HISS run on Ti2PtNiAl2 (P-6m2) finished: density of states within about 0.2 eV of the Fermi level = 0.505 states/eV per atom
PBEsol run on RuIrGe2 (P4/mmm) finished: density of states within about 0.2 eV of the Fermi level = 0.699 states/eV per atom, mean Fermi velocity = 3.797 10⁵ m/s, elastic constant C11 = 237.5 GPa, elastic constant C12 = 280.4 GPa, elastic constant C13 = 184.8 GPa, elastic constant C33 = 329.8 GPa
PBEsol+SOC run on W5Au (Cmmm) finished: density of states within about 0.2 eV of the Fermi level = 0.561 states/eV per atom
r2SCAN run on L11 PdPt finished: density of states within about 0.2 eV of the Fermi level = 1.803 states/eV per atom, mean Fermi velocity = 3.519 10⁵ m/s, Drude plasma energy (mean over directions) = 7.657 eV, Drude plasma energy (in the basal plane) = 7.911 eV, Drude plasma energy (along c) = 7.121 eV, resistivity times mean free path, ρλ (mean over directions) = 4.520 10⁻¹⁶ Ω m²
MS1 run on Ta2MoSe4Te2 (P3m1), -3.6% uniaxial strain along [11-20] finished: density of states within about 0.2 eV of the Fermi level = 0.595 states/eV per atom
PBEsol run on CrB-type YSi, -0.8% uniaxial strain along [100] finished: density of states within about 0.2 eV of the Fermi level = 0.542 states/eV per atom, mean Fermi velocity = 4.271 10⁵ m/s, energy relative to the unstrained cell = 0.635 meV/atom, uniaxial stress, positive in tension = -1.141 GPa
PBEsol run on Sc3ZnC (P63/m), on the lattice of Sc3ZnO finished: density of states within about 0.2 eV of the Fermi level = 0.677 states/eV per atom
PBEsol run on TiCoRuCu (F-43m) finished: density of states within about 0.2 eV of the Fermi level = 1.200 states/eV per atom, mean Fermi velocity = 2.258 10⁵ m/s, spin polarisation near the Fermi level = -8.33 %, largest spin moment on one atom = 0.741 μB
PBEsol+D3(BJ) run on SrMg6Al2 (P4/mmm) finished: density of states within about 0.2 eV of the Fermi level = 0.399 states/eV per atom
LDA run on LuTi2Ga4 (I4/mmm), +1.2% uniaxial strain along [001] finished: density of states within about 0.2 eV of the Fermi level = 0.834 states/eV per atom
HISS run on rock-salt TiC (Fm-3m), -1% uniaxial strain along [111] finished: density of states within about 0.2 eV of the Fermi level = 0.083 states/eV per atom, energy relative to the unstrained cell = 1.607 meV/atom, uniaxial stress, positive in tension = -5.368 GPa
v2-sregTM run on Zr4BN3 (Pm-3m) finished: density of states within about 0.2 eV of the Fermi level = 0.316 states/eV per atom